Simulation summary

interstitial H near the interface of SiO2 on Si(110), 2.2 Å into the Si from interface 1, bonded to 2 Si at charge +1, bonded to 1 Si at charge -1 / HSE06 (remark: one site in one model; shallow levels aren't counted) / stable charge with the Fermi level at the VBM of Si 1 e / stable charge with the Fermi level at the CBM of Si -1 e
tetragonal (P42/nmc) HfO2 with Mg on 3.12% of the cation sites and compensating vacancies on 1.56% of the O sites, clamped to the polar phase's (111) plane at 0% biaxial strain, in its own lowest orientation, one quasi-random Hf31MgO63 cell / r²SCAN+rVV10 (remark: this method missed its lab check; the tetragonal cell is distorted, and is tetragonal only on average) / energy relative to the polar Pca21 film 51.7 meV per formula unit
Si dangling bond with three Si back-bonds near the SiO2/Si0.75Ge0.25(001) interface, the Si0.75Ge0.25 strained to Si, 0.8 Å into the Si0.75Ge0.25 from interface 2, total charge +1, reaction: Si-H + H on an anion → bare Si + H2 / r2SCAN (remark: one path at one site in one model; the H2 is bound to the site; the reactants have a lower arrangement; the same calculation in HSE06 missed its lab check) / energy of the initial state relative to the neutral dangling bond alone, H2 in the gas and a hole at the valence edge of Si0.75Ge0.25 0.67 eV
InPd2Ca2 (C2/c), relaxed using the r2SCAN functional, b the shortest axis and a the longest / LAK + Boltzmann transport with a constant mean free path (remark: not checked against measurements) / transverse orbital magnetoresistance Δρ/ρ (averaged over three axes, with field times mean free path at 100 T nm) 3.1 % / transverse orbital magnetoresistance Δρ/ρ (averaged over three axes, with field times mean free path at 1000 T nm) 56 % / longitudinal orbital magnetoresistance Δρ/ρ (averaged over three axes, with field times mean free path at 100 T nm) 1.8 % / longitudinal orbital magnetoresistance Δρ/ρ (averaged over three axes, with field times mean free path at 1000 T nm) 33 %
SiI4 on Ru(0001) precovered with 0.25 ML O in hcp sites, (2×2) cell, coverage 0.99 × 10¹⁴ cm⁻², molecular state / vdW-DF2 (remark: not checked against measurements; at best metastable, as a reacted form is lower in r2SCAN+rVV10) / adsorption energy (negative if bound) -2.00 eV
neutral Mo atom interacting with a neutral Au atom in vacuum, CM-frame energies, classical scattering off the repulsive wall of the lowest electronic state found / scalar-relativistic ωB97M-V (remark: not checked against measurements) / momentum-transfer cross section (at 100 eV) 5.20 Å² / momentum-transfer cross section (at 300 eV) 3.42 Å² / momentum-transfer cross section (at 1000 eV) 2.02 Å² / momentum-transfer cross section (at 3000 eV) 1.13 Å²
C15 PbAu2, r2SCAN-relaxed structure / HSE06 + Boltzmann transport with a constant mean free path (remark: the same calculation in r2SCAN missed its lab check) / ordinary weak-field Hall coefficient at 295 K (negative if electron-like) -13.5 ×10⁻¹⁰ m³/C
Ga2O3 glass, reaction Ga-O + H2O → Ga-OH + H-O of one molecule with one Ga-O bond, one bond chosen for product stability, 1.79 Å long, coordination 4 O at the attacked Ga and 2 Ga at the leaving O, angle at that O 103° / rev-vdW-DF2 on r²SCAN+rVV10 geometries (remark: the same calculation in r2SCAN+rVV10 missed its lab check on reaction energies; a learned potential made the glass; other bonds change too; the search is unsure in glasses with a metal; the attacked bond doesn't fully break) / reaction energy (from the free gas and the empty glass, negative if favourable) -1.10 eV